Relaxed structures from a DFT study of C on Te's site in Mg3CdTe4 (P-43m)

They can include metastable forms and reference structures, such as a clean host or a free molecule. Learned potentials proposed many of the starting structures, and made any amorphous part.

A periodic cell (CCd6Mg18Te23, charge -2), relaxed in HSE06:
48
Lattice="6.4584 -6.4584 6.4584 6.4584 -6.4584 -6.4584 6.4584 12.9167 0" pbc="T T T"
Cd 6.939 -6.008 -5.996
Te 11.213 -1.706 -4.861
Te 11.359 4.905 -4.887
C 8.174 -4.749 -4.747
Mg 9.32 -6.065 -3.606
Mg 6.853 -3.601 -3.614
Mg 12.922 3.287 -3.253
Mg 12.868 -3.247 -3.234
Mg 9.666 -0.047 -3.24
Mg 6.408 3.182 -3.193
Mg 9.746 6.461 -3.244
Te 8.144 -8.017 -1.723
Te 11.219 -4.872 -1.696
Te 4.904 -4.776 -1.719
Te 8.049 -1.705 -1.702
Te 11.282 1.635 -1.659
Te 11.368 -11.335 -1.551
Te 1.585 -1.555 -1.555
Te 14.549 -1.636 -1.648
Te 4.735 1.656 -1.563
Te 8.09 4.823 -1.647
Mg 9.736 -9.633 -0.071
Cd 12.854 -6.516 -0.061
Cd 6.474 -6.449 -0.066
Mg 3.273 -3.198 -0.068
Cd 6.395 -0.086 -0.065
Mg 9.673 -3.247 -0.044
Mg 16.172 -3.194 0.04
Cd 12.929 0.017 0.006
Mg 9.673 3.209 0.012
Cd 6.423 6.417 0.037
Mg 2.852 2.843 0.38
Te 8.087 -4.831 1.645
Te 14.517 -4.835 1.615
Te 11.276 -1.638 1.627
Te 8.064 1.581 1.621
Te 14.567 1.674 1.624
Te 11.288 4.831 1.619
Te 8.11 8.089 1.613
Te 11.353 -8.171 1.675
Te 4.738 -1.575 1.673
Mg 9.715 -6.518 3.243
Mg 6.397 -3.205 3.245
Mg 9.642 -0.054 3.274
Mg 12.949 3.279 3.272
Mg 9.74 6.505 3.266
Te 11.275 1.629 4.825
Te 8.119 -1.732 4.895

A periodic cell (CCd6Mg18Te23, charge +2), relaxed in HSE06 with forces of up to 0.12 eV/Å left:
48
Lattice="6.4584 -6.4584 6.4584 6.4584 -6.4584 -6.4584 6.4584 12.9167 0" pbc="T T T"
Te 11.361 -1.754 -4.692
Te 11.204 4.841 -4.719
C 8.485 -4.133 -4.037
Mg 6.369 -3.759 -3.788
Mg 9.805 0.311 -3.512
Mg 9.411 -5.955 -3.241
Mg 12.96 3.286 -3.185
Mg 9.556 6.513 -3.163
Te 9.071 -2.525 -2.877
Te 8.101 -7.938 -1.695
Te 11.555 -5.064 -1.668
Te 4.835 -4.797 -1.693
Te 11.254 -11.153 -1.636
Te 14.616 -1.554 -1.609
Te 11.288 1.644 -1.638
Te 7.983 4.812 -1.569
Te 4.564 1.709 -1.472
Mg 10.014 -3.473 -0.101
Mg 3.268 -3.149 -0.057
Mg 9.601 -9.556 -0.002
Cd 12.909 -0.014 0.016
Mg 9.693 3.256 -0.012
Cd 12.874 6.458 -0.011
Cd 6.507 6.604 0.007
Cd 12.987 -6.685 0.095
Mg 16.058 -3.205 0.072
Cd 6.026 0.366 0.435
Mg 2.848 3.011 0.486
Te 8.074 -4.7 1.504
Te 11.227 -1.652 1.588
Te 8.204 1.553 1.639
Te 14.508 1.669 1.608
Te 11.251 4.853 1.644
Te 8.116 8.194 1.621
Te 11.25 -8.133 1.746
Te 14.363 -4.748 1.66
Te 4.592 -1.533 1.789
Mg 9.587 -6.365 3.196
Mg 6.46 -3.121 3.19
Mg 12.831 3.178 3.211
Mg 9.686 6.542 3.199
Mg 9.673 -0.136 3.338
Mg 12.726 -3.206 3.352
Mg 6.676 3.139 3.356
Te 14.507 4.822 4.757
Te 11.187 1.628 4.892
Te 8.167 -1.824 4.968
Cd 12.443 6.075 6.071

A periodic cell (CCd6Mg18Te23, charge +4), relaxed in HSE06:
48
Lattice="6.4584 -6.4584 6.4584 6.4584 -6.4584 -6.4584 6.4584 12.9167 0" pbc="T T T"
Te 11.228 -1.734 -4.828
Te 11.172 4.811 -4.686
C 8.417 -4.303 -4.326
Mg 6.322 -3.851 -3.832
Mg 10.199 0.657 -3.77
Mg 9.253 -6.227 -3.562
Mg 9.585 6.539 -3.171
Te 9.352 -3.067 -3.09
Mg 12.962 3.344 -3.119
Mg 6.323 3.334 -3.025
Te 8.131 -7.906 -1.674
Te 4.865 -4.786 -1.686
Te 11.272 -4.777 -1.741
Te 11.246 -11.169 -1.556
Te 14.579 -1.504 -1.623
Te 4.591 1.685 -1.564
Te 11.31 1.719 -1.571
Te 8.016 11.21 -1.608
Te 8.056 4.848 -1.542
Cd 6.69 6.81 -0.183
Mg 9.578 -9.575 0.016
Mg 3.257 -3.213 -0.033
Cd 12.951 0.06 0.016
Cd 12.832 6.421 -0.031
Mg 15.99 -3.13 0.068
Mg 9.691 3.293 0.055
Mg 2.762 2.882 0.2
Cd 13.07 -6.72 0.266
Cd 6.043 0.38 0.371
Mg 10.126 -3.67 0.57
Te 8.163 1.575 1.648
Te 7.97 -4.838 1.672
Te 14.36 -4.721 1.705
Te 4.642 -1.552 1.715
Te 11.313 -1.544 1.694
Te 14.503 1.701 1.657
Te 11.253 4.87 1.683
Te 8.102 8.215 1.705
Te 11.237 -8.137 1.756
Mg 6.376 -3.154 3.239
Mg 12.803 3.191 3.24
Mg 6.709 3.283 3.244
Mg 9.714 6.563 3.227
Mg 9.534 -6.493 3.293
Mg 9.659 -0.068 3.356
Te 8.058 -1.721 4.912
Te 11.126 1.674 4.94
Cd 12.422 6.04 6.118

A periodic cell (CCd6Mg18Te23, charge +3, net moment 1 μB), relaxed in HSE06 with forces of up to 0.25 eV/Å left:
48
Lattice="6.4584 -6.4584 6.4584 6.4584 -6.4584 -6.4584 6.4584 12.9167 0" pbc="T T T"
Te 11.174 4.829 -4.7
C 8.414 -4.182 -4.271
Mg 6.305 -3.84 -3.789
Mg 10.169 0.563 -3.701
Mg 9.395 -6 -3.351
Te 9.116 -2.598 -3.241
Mg 9.574 6.53 -3.155
Mg 6.354 3.255 -3.081
Mg 12.967 3.35 -3.146
Te 8.123 -7.881 -1.698
Te 4.831 -4.783 -1.65
Te 11.212 -11.158 -1.602
Te 11.417 -4.962 -1.633
Te 14.588 -1.552 -1.614
Te 4.635 1.631 -1.558
Te 11.34 1.713 -1.567
Te 8.024 4.826 -1.546
Cd 6.603 6.766 -0.171
Mg 9.58 -9.542 0.014
Mg 3.246 -3.165 -0.001
Cd 12.953 0.01 0.029
Cd 12.852 6.438 -0.013
Cd 12.936 -6.644 0.06
Mg 15.988 -3.181 0.1
Mg 9.675 3.264 0.05
Mg 2.856 2.869 0.244
Mg 10.108 -3.657 0.358
Cd 6.058 0.345 0.413
Te 8 -4.797 1.644
Te 14.509 1.692 1.644
Te 11.271 -8.151 1.739
Te 14.394 -4.82 1.698
Te 11.302 -1.608 1.672
Te 8.174 1.557 1.678
Te 4.863 4.694 1.674
Te 11.242 4.868 1.664
Te 8.079 8.195 1.671
Te 4.602 -1.521 1.788
Mg 9.566 -6.493 3.243
Mg 6.41 -3.129 3.243
Mg 12.81 3.199 3.219
Mg 9.677 6.539 3.214
Mg 9.663 -0.129 3.357
Mg 6.637 3.164 3.363
Te 14.472 4.781 4.832
Te 11.125 1.684 4.889
Te 8.122 -1.793 4.959
Cd 12.402 6.07 6.091

A periodic cell (CCd6Mg18Te23, charge +4), relaxed in DD-RSH-CAM with forces of up to 0.14 eV/Å left:
48
Lattice="6.4584 -6.4584 6.4584 6.4584 -6.4584 -6.4584 6.4584 12.9167 0" pbc="T T T"
Te 8.181 1.49 -4.878
Te 11.217 4.91 -4.745
Te 10.918 -2.659 -4.479
Mg 9.738 -0.214 -3.321
Mg 6.61 3.173 -3.341
Mg 9.531 6.53 -3.274
Mg 12.842 3.285 -3.216
Mg 9.606 -6.149 -3.127
C 9.82 -3.975 -3.108
Mg 5.913 -3.059 -3.001
Te 8.511 -2.532 -2.093
Te 4.977 1.401 -1.925
Te 11.222 1.526 -1.778
Te 11.161 -11.138 -1.724
Te 8.005 -7.899 -1.742
Te 14.687 -1.537 -1.574
Te 8.084 4.761 -1.644
Te 11.414 -4.505 -1.523
Te 11.02 8.103 -1.513
Mg 3.547 3.272 -0.612
Cd 6.828 6.866 -0.39
Cd 12.89 0.04 -0.071
Mg 9.794 3.22 -0.109
Mg 15.929 3.279 -0.131
Cd 12.81 6.49 -0.024
Cd 13.031 -6.7 0.122
Mg 16.168 -3.19 0.076
Mg 9.552 9.801 0.132
Mg 9.766 -3.259 0.382
Cd 6.112 0.423 0.399
Te 11.111 -8.11 1.527
Te 8.297 1.573 1.564
Te 14.466 1.697 1.572
Te 11.244 4.825 1.591
Te 7.945 -4.802 1.662
Te 11.411 -1.596 1.72
Te 8.03 8.143 1.716
Te 4.634 -1.441 1.758
Mg 9.493 -6.507 3.137
Mg 9.699 6.481 3.146
Mg 6.353 -3.149 3.168
Mg 9.785 -0.021 3.25
Mg 12.864 3.258 3.163
Mg 6.928 3.164 3.319
Te 8.091 -1.658 4.725
Te 11.225 1.714 4.819
Te 14.484 4.829 4.829
Cd 12.404 6.173 6.034

A periodic cell (CCd6Mg18Te23, charge +3, net moment 1 μB), relaxed in DD-RSH-CAM with forces of up to 0.11 eV/Å left:
48
Lattice="6.4584 -6.4584 6.4584 6.4584 -6.4584 -6.4584 6.4584 12.9167 0" pbc="T T T"
Te 11.216 4.888 -4.771
Te 8.269 1.536 -4.743
Te 10.938 -2.462 -4.505
C 9.41 -3.723 -3.659
Mg 9.557 6.519 -3.27
Mg 9.698 -5.866 -3.156
Mg 9.839 -0.09 -3.219
Mg 12.89 3.357 -3.177
Mg 5.851 -3.047 -2.896
Te 8.466 -2.427 -2.215
Te 4.961 1.395 -1.891
Te 8.091 -7.801 -1.804
Te 11.146 -11.145 -1.742
Te 11.329 1.61 -1.66
Te 8.065 4.762 -1.653
Te 14.629 -1.618 -1.613
Te 11.596 -4.975 -1.373
Te 11.017 8.044 -1.45
Mg 3.581 3.282 -0.549
Cd 6.794 6.847 -0.375
Mg 9.757 3.233 -0.056
Mg 15.961 3.352 -0.15
Cd 12.95 -0.009 -0.008
Cd 12.896 6.468 0.008
Mg 9.877 -3.441 0.101
Mg 16.15 -3.228 0.055
Mg 9.541 9.797 0.132
Cd 13.113 -6.654 0.257
Cd 6.142 0.352 0.39
Te 11.136 -8.132 1.589
Te 7.981 -4.723 1.629
Te 11.334 -1.678 1.618
Te 8.257 1.576 1.611
Te 14.519 1.711 1.57
Te 11.257 4.837 1.608
Te 8 8.142 1.723
Te 4.585 -1.434 1.761
Mg 9.488 -6.48 3.107
Mg 13.009 -3.276 3.112
Mg 6.351 -3.107 3.17
Mg 9.735 -0.127 3.224
Mg 12.852 3.219 3.161
Mg 9.659 6.457 3.159
Mg 6.735 2.983 3.454
Te 8.095 -1.71 4.814
Te 11.195 1.652 4.781
Te 14.475 4.824 4.802
Cd 12.411 6.18 6.028

A periodic cell (CCd6Mg18Te23, charge +2, net moment 2 μB), relaxed in DD-RSH-CAM with forces of up to 0.34 eV/Å left:
48
Lattice="6.4584 -6.4584 6.4584 6.4584 -6.4584 -6.4584 6.4584 12.9167 0" pbc="T T T"
Te 11.207 4.797 -4.783
Te 8.031 1.563 -4.718
C 8.556 -3.918 -3.918
Mg 6.223 -3.48 -3.515
Mg 9.962 0.065 -3.471
Mg 9.586 6.493 -3.277
Mg 9.515 -6.003 -3.223
Mg 12.939 3.256 -3.235
Mg 6.381 3.194 -3.133
Te 8.569 -2.471 -2.465
Te 8.046 -7.886 -1.762
Te 11.189 -11.163 -1.68
Te 11.504 -4.888 -1.656
Te 8.114 4.779 -1.686
Te 11.199 8.096 -1.661
Te 14.653 -1.607 -1.587
Te 11.305 1.617 -1.65
Te 4.597 1.712 -1.504
Mg 15.995 3.36 -0.084
Cd 6.553 6.496 -0.11
Cd 12.979 -6.573 0.041
Mg 3.206 -3.158 -0.004
Cd 12.912 -0.046 -0.01
Mg 9.707 3.225 -0.036
Cd 12.836 6.469 -0.003
Mg 9.903 -3.5 0.077
Mg 16.079 -3.316 0.066
Cd 6.071 0.404 0.423
Mg 3.092 3.195 0.469
Te 11.174 -8.078 1.616
Te 8.008 -4.763 1.614
Te 11.267 -1.693 1.627
Te 14.512 1.674 1.559
Te 5.072 4.778 1.578
Te 11.237 4.831 1.635
Te 8.084 8.149 1.593
Te 8.235 1.551 1.671
Te 4.607 -1.504 1.774
Mg 9.593 -6.409 3.237
Mg 6.426 -3.121 3.24
Mg 12.843 3.167 3.172
Mg 9.643 6.509 3.171
Mg 6.668 3.242 3.265
Mg 9.708 -0.162 3.354
Te 11.234 1.616 4.835
Te 14.502 4.792 4.758
Te 8.142 -1.816 4.991
Cd 12.406 6.066 6.009

A periodic cell (CCd6Mg18Te23, charge +1, net moment 1 μB), relaxed in DD-RSH-CAM with forces of up to 0.16 eV/Å left:
48
Lattice="6.4584 -6.4584 6.4584 6.4584 -6.4584 -6.4584 6.4584 12.9167 0" pbc="T T T"
Te 11.243 4.818 -4.776
Te 8.044 1.582 -4.715
C 8.574 -3.975 -3.959
Mg 6.403 -3.596 -3.626
Mg 9.857 -0.05 -3.407
Mg 9.611 6.512 -3.257
Mg 9.378 -5.864 -3.167
Mg 12.95 3.229 -3.219
Mg 6.343 3.184 -3.146
Te 8.629 -2.448 -2.427
Te 11.215 -11.172 -1.673
Te 8.069 -7.937 -1.735
Te 4.809 -4.804 -1.699
Te 11.281 1.595 -1.672
Te 8.102 4.786 -1.709
Te 11.498 -4.911 -1.626
Te 14.625 -1.624 -1.593
Te 4.566 1.76 -1.475
Mg 9.691 3.213 -0.055
Cd 6.548 6.503 -0.109
Mg 9.58 -9.557 -0.047
Cd 12.99 -6.574 0.05
Mg 9.812 -3.447 -0.026
Mg 3.28 -3.152 -0.005
Cd 12.884 -0.053 -0.007
Cd 12.854 6.453 -0.008
Mg 16.08 -3.298 0.082
Cd 6.054 0.368 0.377
Mg 2.936 3.243 0.605
Te 8.027 -4.788 1.628
Te 11.231 -1.703 1.614
Te 14.512 1.665 1.564
Te 5.052 4.804 1.557
Te 11.221 4.829 1.629
Te 8.113 8.155 1.579
Te 11.242 -8.128 1.656
Te 8.198 1.564 1.651
Te 4.588 -1.48 1.807
Mg 9.662 -6.398 3.237
Mg 6.432 -3.102 3.213
Mg 12.851 3.185 3.169
Mg 9.636 6.502 3.191
Mg 9.698 -0.129 3.327
Mg 6.585 3.233 3.257
Te 14.545 4.787 4.745
Te 11.236 1.64 4.833
Te 8.153 -1.788 4.958
Cd 12.465 6.071 6.011

A periodic cell (CCd6Mg18Te23, net moment 2 μB), relaxed in DD-RSH-CAM with forces of up to 0.20 eV/Å left:
48
Lattice="6.4584 -6.4584 6.4584 6.4584 -6.4584 -6.4584 6.4584 12.9167 0" pbc="T T T"
Cd 6.555 -6.057 -6.083
C 8.121 -4.849 -4.867
Te 11.261 -1.722 -4.814
Te 8.062 1.634 -4.827
Te 11.306 4.915 -4.825
Mg 9.587 -6.12 -3.582
Mg 6.597 -3.563 -3.596
Mg 9.683 -0.029 -3.253
Mg 12.937 3.273 -3.264
Mg 6.409 3.206 -3.193
Mg 9.644 6.486 -3.237
Te 8.133 -7.9 -1.832
Te 8.079 -1.826 -1.827
Te 4.863 -4.791 -1.732
Te 11.264 -4.845 -1.715
Te 11.287 1.645 -1.675
Te 11.3 -11.249 -1.562
Te 14.557 -1.618 -1.623
Te 4.783 1.599 -1.55
Te 8.091 4.798 -1.631
Te 1.563 -1.46 -1.457
Mg 9.635 -9.557 -0.1
Mg 3.25 -3.189 -0.051
Cd 6.508 -0.144 -0.114
Cd 12.897 -6.501 -0.047
Cd 6.461 -6.442 -0.044
Mg 9.686 -3.26 -0.037
Mg 16.155 -3.196 0.027
Cd 12.912 0.041 0.031
Mg 9.691 3.192 0.023
Cd 6.445 6.42 0.016
Mg 3.121 2.884 0.352
Te 11.304 -8.156 1.638
Te 11.259 -1.654 1.632
Te 4.802 -1.591 1.639
Te 8.109 1.517 1.625
Te 14.538 1.752 1.638
Te 11.293 4.835 1.631
Te 8.127 8.092 1.619
Te 8.099 -4.831 1.65
Mg 6.514 3.202 3.218
Mg 9.69 -6.503 3.271
Mg 6.453 -3.208 3.263
Mg 9.672 -0.096 3.325
Mg 12.92 3.32 3.33
Mg 9.723 6.474 3.259
Te 11.268 1.632 4.849
Te 8.155 -1.817 4.997

A periodic cell (CCd6Mg18Te23, charge -1, net moment 1 μB), relaxed in DD-RSH-CAM with forces of up to 0.11 eV/Å left:
48
Lattice="6.4584 -6.4584 6.4584 6.4584 -6.4584 -6.4584 6.4584 12.9167 0" pbc="T T T"
Cd 6.762 -6.164 -5.938
C 8.089 -4.779 -4.805
Te 11.256 -1.676 -4.804
Te 11.305 4.857 -4.831
Mg 9.447 -6.133 -3.757
Mg 6.753 -3.472 -3.708
Mg 9.668 -0.005 -3.237
Mg 6.38 3.184 -3.161
Mg 12.944 3.26 -3.248
Mg 9.701 6.482 -3.239
Te 8.158 -7.95 -1.82
Te 11.187 -4.871 -1.777
Te 4.932 -4.759 -1.792
Te 8.064 -1.736 -1.766
Te 11.287 1.644 -1.651
Te 14.561 -1.627 -1.638
Te 8.095 4.806 -1.642
Te 11.381 -11.323 -1.499
Te 1.576 -1.542 -1.505
Te 4.709 1.653 -1.49
Mg 9.691 -9.593 -0.107
Cd 12.836 -6.479 -0.085
Cd 6.478 -6.435 -0.093
Mg 9.674 -3.259 -0.066
Mg 3.29 -3.23 -0.091
Cd 6.454 -0.102 -0.081
Mg 16.146 -3.216 0.027
Cd 12.919 0.017 0.028
Mg 9.685 3.205 0.031
Cd 6.454 6.428 0.023
Mg 2.983 2.928 0.488
Te 11.286 -8.112 1.643
Te 8.091 -4.824 1.642
Te 14.487 -4.824 1.625
Te 11.258 -1.667 1.631
Te 4.793 -1.628 1.641
Te 8.096 1.55 1.641
Te 14.558 1.714 1.622
Te 11.305 4.847 1.615
Te 8.148 8.085 1.623
Mg 6.465 3.206 3.234
Mg 9.679 -6.486 3.285
Mg 6.437 -3.229 3.285
Mg 9.655 -0.096 3.311
Mg 12.934 3.292 3.287
Mg 9.766 6.494 3.284
Te 11.271 1.623 4.832
Te 8.133 -1.779 4.984

A periodic cell (CCd6Mg18Te23, charge -2), relaxed in DD-RSH-CAM:
48
Lattice="6.4584 -6.4584 6.4584 6.4584 -6.4584 -6.4584 6.4584 12.9167 0" pbc="T T T"
Cd 6.938 -6.008 -5.998
Te 11.211 -1.708 -4.856
Te 11.353 4.899 -4.88
C 8.178 -4.744 -4.744
Mg 9.321 -6.063 -3.606
Mg 6.855 -3.6 -3.614
Mg 12.923 3.286 -3.253
Mg 12.868 -3.248 -3.234
Mg 9.666 -0.046 -3.241
Mg 6.407 3.183 -3.192
Mg 9.744 6.462 -3.243
Te 8.146 -8.022 -1.728
Te 11.216 -4.865 -1.698
Te 4.899 -4.774 -1.724
Te 8.056 -1.706 -1.704
Te 14.552 -1.642 -1.652
Te 11.277 1.638 -1.663
Te 8.095 4.818 -1.651
Te 11.361 -11.33 -1.558
Te 1.59 -1.561 -1.562
Te 4.732 1.659 -1.567
Mg 9.735 -9.633 -0.07
Cd 12.854 -6.516 -0.06
Cd 6.474 -6.449 -0.067
Mg 3.274 -3.199 -0.068
Cd 6.396 -0.085 -0.064
Mg 9.673 -3.247 -0.042
Mg 16.172 -3.194 0.039
Cd 12.929 0.017 0.006
Mg 9.674 3.209 0.012
Cd 6.424 6.416 0.036
Mg 2.853 2.844 0.382
Te 8.09 -4.828 1.65
Te 14.521 -4.829 1.619
Te 11.272 -1.642 1.631
Te 8.07 1.585 1.626
Te 14.57 1.678 1.628
Te 11.284 4.827 1.624
Te 8.114 8.092 1.617
Te 11.349 -8.174 1.678
Te 4.734 -1.58 1.676
Mg 9.716 -6.517 3.243
Mg 6.398 -3.204 3.245
Mg 9.643 -0.055 3.274
Mg 12.947 3.278 3.272
Mg 9.738 6.503 3.266
Te 11.271 1.631 4.822
Te 8.122 -1.734 4.891

A periodic cell (CCd6Mg18Te23, charge +2), relaxed in DD-RSH-CAM with forces of up to 0.14 eV/Å left:
48
Lattice="6.4584 -6.4584 6.4584 6.4584 -6.4584 -6.4584 6.4584 12.9167 0" pbc="T T T"
Te 11.355 -1.761 -4.677
Te 11.201 4.838 -4.714
C 8.486 -4.133 -4.041
Mg 6.369 -3.756 -3.784
Mg 9.8 0.308 -3.507
Mg 9.411 -5.954 -3.24
Mg 12.96 3.287 -3.186
Mg 9.555 6.511 -3.164
Te 9.073 -2.532 -2.887
Te 8.103 -7.94 -1.701
Te 11.551 -5.056 -1.671
Te 4.828 -4.794 -1.698
Te 11.251 -11.15 -1.64
Te 14.623 -1.557 -1.612
Te 11.284 1.648 -1.643
Te 7.989 4.807 -1.574
Te 4.56 1.712 -1.475
Mg 10.012 -3.47 -0.101
Mg 3.267 -3.148 -0.055
Mg 9.6 -9.557 -0.004
Cd 12.908 -0.013 0.016
Mg 9.693 3.256 -0.011
Cd 12.873 6.459 -0.011
Cd 6.506 6.601 0.007
Cd 12.986 -6.682 0.095
Mg 16.06 -3.205 0.072
Cd 6.032 0.363 0.43
Mg 2.848 3.014 0.485
Te 8.08 -4.697 1.51
Te 11.224 -1.658 1.593
Te 8.208 1.557 1.644
Te 14.513 1.673 1.613
Te 8.12 8.198 1.625
Te 11.245 -8.139 1.747
Te 14.369 -4.743 1.664
Te 11.246 4.849 1.65
Te 4.589 -1.534 1.79
Mg 9.589 -6.367 3.197
Mg 6.458 -3.121 3.19
Mg 12.831 3.178 3.21
Mg 9.685 6.543 3.199
Mg 9.674 -0.135 3.338
Mg 12.728 -3.206 3.354
Mg 6.681 3.139 3.359
Te 14.512 4.817 4.752
Te 11.184 1.632 4.887
Te 8.168 -1.825 4.964
Cd 12.443 6.073 6.068

A periodic cell (CCd6Mg18Te23, charge +4), relaxed in DD-RSH-CAM with forces of up to 0.12 eV/Å left:
48
Lattice="6.4584 -6.4584 6.4584 6.4584 -6.4584 -6.4584 6.4584 12.9167 0" pbc="T T T"
Te 11.216 -1.739 -4.808
Te 11.17 4.809 -4.683
C 8.413 -4.306 -4.33
Mg 6.321 -3.848 -3.828
Mg 10.191 0.659 -3.759
Mg 9.252 -6.229 -3.565
Mg 9.586 6.537 -3.172
Te 9.343 -3.073 -3.097
Mg 12.964 3.347 -3.122
Mg 6.326 3.331 -3.022
Te 8.134 -7.907 -1.679
Te 4.859 -4.784 -1.69
Te 11.261 -4.758 -1.747
Te 11.242 -11.165 -1.561
Te 14.586 -1.506 -1.624
Te 4.588 1.688 -1.567
Te 11.311 1.728 -1.574
Te 8.021 11.204 -1.614
Te 8.063 4.841 -1.547
Cd 6.696 6.811 -0.19
Mg 9.578 -9.576 0.014
Mg 3.258 -3.212 -0.032
Cd 12.95 0.06 0.019
Cd 12.832 6.423 -0.029
Mg 15.993 -3.13 0.069
Mg 9.692 3.293 0.057
Mg 2.759 2.879 0.199
Cd 13.068 -6.719 0.261
Cd 6.053 0.37 0.361
Mg 10.12 -3.664 0.573
Te 7.975 -4.837 1.681
Te 14.363 -4.716 1.704
Te 4.64 -1.554 1.717
Te 11.312 -1.549 1.704
Te 8.167 1.578 1.652
Te 14.509 1.705 1.661
Te 11.248 4.867 1.69
Te 8.106 8.218 1.708
Te 11.234 -8.141 1.755
Mg 6.374 -3.152 3.24
Mg 12.804 3.19 3.238
Mg 6.718 3.285 3.247
Mg 9.713 6.565 3.226
Mg 9.538 -6.497 3.295
Mg 9.659 -0.067 3.358
Te 8.063 -1.726 4.908
Te 11.124 1.678 4.936
Cd 12.422 6.038 6.113

A periodic cell (CCd6Mg18Te23, charge +3, net moment 1 μB), relaxed in DD-RSH-CAM with forces of up to 0.10 eV/Å left:
48
Lattice="6.4584 -6.4584 6.4584 6.4584 -6.4584 -6.4584 6.4584 12.9167 0" pbc="T T T"
Te 11.324 -1.771 -4.757
Te 11.173 4.83 -4.697
C 8.393 -4.183 -4.281
Mg 6.285 -3.85 -3.78
Mg 10.158 0.569 -3.687
Mg 9.394 -5.993 -3.351
Te 9.063 -2.584 -3.258
Mg 9.573 6.528 -3.157
Mg 13.105 -3.307 -3.075
Mg 6.358 3.254 -3.081
Mg 12.969 3.357 -3.147
Te 8.127 -7.878 -1.705
Te 11.207 -11.156 -1.609
Te 11.409 -4.961 -1.628
Te 4.819 -4.788 -1.646
Te 14.593 -1.551 -1.615
Te 4.64 1.633 -1.561
Te 11.342 1.723 -1.569
Te 8.035 4.815 -1.553
Cd 6.627 6.781 -0.198
Mg 9.578 -9.544 0.006
Mg 3.242 -3.163 0.002
Cd 12.951 0.01 0.034
Cd 12.855 6.44 -0.009
Cd 12.94 -6.648 0.058
Mg 15.995 -3.176 0.097
Mg 9.68 3.266 0.054
Mg 2.861 2.861 0.243
Mg 10.101 -3.648 0.356
Cd 6.073 0.332 0.403
Te 14.515 1.696 1.647
Te 11.265 -8.161 1.732
Te 8.009 -4.798 1.654
Te 14.401 -4.809 1.692
Te 11.298 -1.612 1.682
Te 8.18 1.565 1.684
Te 11.239 4.865 1.673
Te 8.081 8.199 1.678
Te 4.6 -1.523 1.789
Mg 9.575 -6.498 3.243
Mg 6.409 -3.13 3.245
Mg 12.814 3.197 3.217
Mg 9.676 6.541 3.215
Mg 9.661 -0.129 3.359
Te 14.479 4.775 4.824
Te 11.12 1.688 4.883
Te 8.131 -1.802 4.957
Cd 12.407 6.069 6.084

A periodic cell (CCd6Mg18Te23, charge +2, net moment 2 μB), relaxed in HSE06:
48
Lattice="6.4584 -6.4584 6.4584 6.4584 -6.4584 -6.4584 6.4584 12.9167 0" pbc="T T T"
Te 11.214 4.805 -4.784
Te 8.026 1.558 -4.717
C 8.556 -3.92 -3.919
Mg 6.218 -3.5 -3.533
Mg 9.966 0.066 -3.47
Mg 9.589 6.501 -3.274
Mg 9.509 -5.999 -3.231
Mg 12.941 3.253 -3.233
Mg 6.376 3.194 -3.134
Te 8.577 -2.463 -2.458
Te 8.046 -7.884 -1.758
Te 11.194 -11.165 -1.676
Te 11.503 -4.892 -1.655
Te 8.109 4.786 -1.685
Te 11.208 8.096 -1.653
Te 14.646 -1.609 -1.583
Te 11.311 1.614 -1.643
Te 4.602 1.707 -1.5
Mg 15.999 3.362 -0.082
Cd 6.551 6.498 -0.112
Cd 12.979 -6.573 0.042
Mg 3.208 -3.158 -0.003
Cd 12.915 -0.046 -0.009
Mg 9.704 3.225 -0.038
Cd 12.838 6.462 -0.003
Mg 9.906 -3.5 0.08
Mg 16.079 -3.316 0.072
Cd 6.074 0.397 0.416
Mg 3.09 3.185 0.473
Te 11.181 -8.074 1.617
Te 8 -4.763 1.606
Te 11.27 -1.685 1.624
Te 14.507 1.674 1.557
Te 5.07 4.779 1.575
Te 11.239 4.835 1.628
Te 8.08 8.143 1.589
Te 8.23 1.542 1.662
Te 4.612 -1.498 1.77
Mg 9.591 -6.402 3.232
Mg 6.425 -3.118 3.238
Mg 12.842 3.172 3.175
Mg 9.643 6.506 3.174
Mg 6.662 3.238 3.26
Mg 9.705 -0.162 3.355
Te 11.237 1.615 4.84
Te 14.5 4.801 4.764
Te 8.138 -1.815 4.997
Cd 12.408 6.07 6.014

A periodic cell (CCd6Mg18Te23, charge +2, net moment 2 μB), relaxed in DD-RSH-CAM with forces of up to 0.22 eV/Å left:
48
Lattice="6.4584 -6.4584 6.4584 6.4584 -6.4584 -6.4584 6.4584 12.9167 0" pbc="T T T"
Te 11.209 4.795 -4.783
Te 8.035 1.563 -4.719
C 8.573 -3.902 -3.9
Mg 6.213 -3.437 -3.473
Mg 9.947 0.047 -3.458
Mg 9.586 6.489 -3.282
Mg 9.528 -6.012 -3.219
Mg 12.936 3.252 -3.234
Mg 6.38 3.191 -3.139
Te 8.552 -2.44 -2.435
Te 8.042 -7.883 -1.765
Te 11.188 -11.166 -1.685
Te 11.505 -4.881 -1.658
Te 11.301 1.612 -1.653
Te 8.115 4.774 -1.691
Te 11.195 8.091 -1.66
Te 14.653 -1.609 -1.587
Te 4.605 1.703 -1.505
Mg 15.994 3.356 -0.09
Cd 6.555 6.495 -0.116
Cd 12.978 -6.571 0.042
Mg 3.203 -3.161 -0.005
Cd 12.909 -0.048 -0.01
Mg 9.709 3.221 -0.038
Cd 12.837 6.47 0.003
Mg 9.889 -3.488 0.061
Mg 16.08 -3.318 0.065
Cd 6.088 0.389 0.409
Mg 3.107 3.196 0.461
Te 11.167 -8.077 1.611
Te 8.009 -4.759 1.614
Te 11.264 -1.697 1.624
Te 14.513 1.673 1.557
Te 5.071 4.779 1.582
Te 11.236 4.828 1.636
Te 8.083 8.148 1.595
Te 8.237 1.548 1.669
Te 4.611 -1.505 1.765
Mg 9.591 -6.406 3.234
Mg 6.425 -3.121 3.24
Mg 12.845 3.166 3.171
Mg 9.641 6.505 3.169
Mg 6.67 3.242 3.262
Mg 9.708 -0.165 3.351
Te 11.233 1.614 4.832
Te 14.504 4.794 4.757
Te 8.142 -1.818 4.993
Cd 12.405 6.065 6.008
